First-principles data

pre-reaction complex of the gas-phase ligand exchange CuCl + BH3 → CuH + BH2Cl, singlet spin state / ωB97X-D3(BJ) / entropy difference ΔS vs. free reactants (298 K, 1 bar): -122.3 J/(mol K) / length of the additional Cu-B bond between the two reactants: 2.04 Å / Mayer bond index of the additional Cu–B bond joining the two reactants: 0.55 / length of the additional Cu-H bond between the two reactants: 1.82 Å / Mayer bond index of the additional Cu–H bond joining the two reactants: 0.21 / total Hirshfeld charge of the reactant 1 fragment: -0.06 e
the reactant complex of the gas-phase protolysis Rh(acac)(cod) + HCOOH → Rh(HCOO)(cod) + Hacac, singlet; Hacac: acetylacetone (enol), acac: acetylacetonate, cod: 1,5-cyclooctadiene / ωB97X-D3(BJ) / entropy difference ΔS vs. free reactants (298 K, 1 bar): -158.5 J/(mol K) / total Hirshfeld charge of the reactant 1 fragment: 0.11 e
pre-reaction complex of the gas-phase ligand exchange TaCl5 + Al(C2H5)3 → Ta(C2H5)Cl4 + Al(C2H5)2Cl, singlet spin state / ωB97X-D3(BJ) / entropy difference ΔS vs. free reactants (298 K, 1 bar): -183.4 J/(mol K) / length of the shorter additional bond between the reactants (Ta-H): 2.26 Å / Mayer bond order of the shorter additional Ta-H bond between the two reactants: 0.13 / tantalum–hydrogen interatomic distance (longer additional reactant–reactant bond): 2.27 Å / Mayer BO (Ta-H, longer additional reactant–reactant bond): 0.13 / total Hirshfeld charge of the reactant 1 fragment: 0.09 e
reactant complex for gas-phase oxidative addition of CH3OH to CuCl to give CuH(CH3O)Cl, singlet spin state / ωB97X-D3(BJ) / entropy difference ΔS vs. free reactants (298 K, 1 bar): -129.9 J/(mol K) / total Hirshfeld charge of the reactant 1 fragment: -0.21 e
the reactant complex of the gas-phase ligand exchange RuF5 + AlCl3 → RuClF4 + AlCl2F, quartet / ωB97X-D3(BJ) (remark: spin-contaminated) / entropy difference ΔS vs. free reactants (298 K, 1 bar): -149.1 J/(mol K) / length of the additional F-Al bond between the two reactants: 1.88 Å / Mayer bond index of the additional F–Al bond joining the two reactants: 0.51 / total Hirshfeld charge of the reactant 1 fragment: -0.12 e / fragment spin population of reactant 1: 3.98
post-reaction complex in the gas-phase reaction of HCl with Si(OCH3)(OSiH3)3 to give CH3OH and SiCl(OSiH3)3, singlet; second reactant: a molecular model of a methoxy group; surface modeled: silica / ωB97X-D3(BJ) / entropy difference ΔS vs. free reactants (298 K, 1 bar): -146.5 J/(mol K) / total Hirshfeld charge of the reactant 1 fragment: 0.05 e
product complex for the gas-phase abstraction reaction MoCl4 + SiH3 → MoCl3 + SiH3Cl, S = 3/2 / ωB97X-D3(BJ) / entropy difference ΔS vs. free reactants (298 K, 1 bar): -117.7 J/(mol K) / total Hirshfeld charge of the reactant 1 fragment: -0.16 e / fragment spin population of reactant 1: 2.98
the reactant complex of the gas-phase reaction MoO2Br2 + SiH(NH2)3 → MoH(O)(OSi(NH2)3)Br2, singlet; second reactant: a molecular model of a hydride on nitride; surface modeled: silicon nitride / ωB97X-D3(BJ) / entropy difference ΔS vs. free reactants (298 K, 1 bar): -181.3 J/(mol K) / length of the additional Mo-N bond between the two reactants: 2.26 Å / Mayer bond index of the additional Mo–N bond joining the two reactants: 0.49 / total Hirshfeld charge of the reactant 1 fragment: -0.25 e
the product complex of the gas-phase protolysis ZrF4 + HCl → ZrClF3 + HF, singlet / ωB97X-D3(BJ) / entropy difference ΔS vs. free reactants (298 K, 1 bar): -111.1 J/(mol K) / total Hirshfeld charge of the reactant 1 fragment: -0.01 e
the product complex of the gas-phase ligand exchange GaF3 + AlH3 → GaHF2 + AlH2F, singlet / ωB97X-D3(BJ) / entropy difference ΔS vs. free reactants (298 K, 1 bar): -134.2 J/(mol K) / length of the additional Ga-Al bond between the two reactants: 2.71 Å / Mayer bond index of the additional Ga–Al bond joining the two reactants: 0.19 / length of the additional Ga-H bond between the two reactants: 1.69 Å / Mayer bond index of the additional Ga–H bond joining the two reactants: 0.54 / length of the additional F-Al bond between the two reactants: 1.77 Å
reactant complex for gas-phase oxidative addition of SiH2Cl2 to W(CO)5 to give WH(SiHCl2)(CO)5, singlet spin state / ωB97X-D3(BJ) / entropy difference ΔS vs. free reactants (298 K, 1 bar): -158.8 J/(mol K) / length of the additional W-Cl bond between the two reactants: 2.64 Å / Mayer bond index of the additional W–Cl bond joining the two reactants: 0.28 / total Hirshfeld charge of the reactant 1 fragment: -0.21 e
the product complex of the gas-phase protolysis Ir(CH2CHCH2)(CO)3 + CH3OH → Ir(CH3O)(CO)3 + CH3CHCH2, singlet / ωB97X-D3(BJ) / entropy difference ΔS vs. free reactants (298 K, 1 bar): -165.0 J/(mol K) / total Hirshfeld charge of the reactant 1 fragment: 0.24 e